DFT results

- clean Ru(0001) surface, surface Ru atom (bonded to 9 Ru, and to Si of the adsorbate; level with the adsorbate-free surface's top heavy atom) beside reacted SiMeCl3 (split into CH3Cl2Si (on Ru) and Cl (on Ru)), surface coverage 0.99 nm⁻²: PBEsol ΔSCF on r²SCAN+rVV10 geometries (remark: its lab check passed, but had no case like this; other products may be lower) Ru 3d5/2 core-level binding energy (CLBE, Fermi-level reference, aligned to one measured peak) 279.58 eV, ruthenium 3d5/2 core-electron binding energy shift (ΔCEBE) from the same level in the substrate -0.41 eV
- gallium nitride (GaN), Cr on the Ga site, charge 0, spin 3/2, about C1 symmetry, nucleus: Ga with 4 N at 1.95 to 1.96 Å, 3.2 Å from the atom with the most spin, mean of 2 alike: PBEsol on HSE06 geometries ⁶⁹Ga quadrupolar coupling constant C_Q 2.94 MHz, spin density integrated over the atom's Voronoi cell 0.012 electrons